Computed values

Q: What does r2SCAN+D3(BJ)-ATM give for a 2D form of monoclinic ordered GaSe0.25S0.75 (C2/m) (N = 2 layers)?
A: The calculated smallest valence-to-conduction band gap at the same k-point is 2.404 eV.

Q: What does r2SCAN give for Pt3AgO6 (Cmmm) (remark: doubtful)?
A: The D(E) averaged from about 0.4 eV below to about 0.4 eV above EF is 0.369 states/eV per atom.

Q: What does HSE06 give for the (100) surface of Sc3Mo4 (I4/mmm) (7.9 Å film) (remark: doubtful: it includes the strain energy of another functional's geometry)?
A: The specific surface energy is 2.25 J m-2.

Task: estimate the BEEF-vdW result for cubic RhPSe (P213).
Answer: median of the energy distribution of optical transitions 2.809 eV

Task: estimate the r2SCAN result for Ti2TaNbC3 (R3m).
Answer: E_form -0.83 eV/atom

Q: What does optB88-vdW give for Si4CGe3 (Pmm2)?
A: The calculated bandgap energy is 0.00 eV.

Q: What does r2SCAN give for an In_Ca^{0} center in hexagonal Al5InCaBa4 (P-6m2) (44-atom simulation cell, with respect to the elemental phases)?
A: The E_form is 0.49 eV.

Task: estimate the PBEsol result for monoclinic CoI2O6 (P21).
Answer: largest atomic spin magnetic moment 2.469 μ_B

Q: What does r2SCAN give for a Sn_Mg center (site 1 of 2) in tetragonal ordered Ba2.5Sr0.5Mg2 (P4/mmm) (1 of 16 replaced) (remark: doubtful)?
A: The unit-cell parameter c is 23.84 Å.

Task: estimate the PET-OMat-S (machine-learned potential) result for an I_Cl center (site 3 of 4) in triclinic SrCl4 (P-1) (1 of 24 replaced).
Answer: substitutional energy -0.10 eV

Task: estimate the LDA result for a P_S center (site 1 of 3) in a sheet of AlInS3 (1 of 24 replaced) (remark: doubtful).
Answer: calculated maximum gap around the Fermi energy 1.128 eV

Q: What does r2SCAN give for a film, in (100) orientation, of Ni2PdCoFe2 (around 11 Å in thickness, indices relative to the ordered structure's axes)?
A: The calculated bandgap energy is 0.00 eV.